DFT results

- Ti2Rh [I4/mmm], (001) facet, film 14.5 angstroms in thickness: r2SCAN-L work function φ 4.1 eV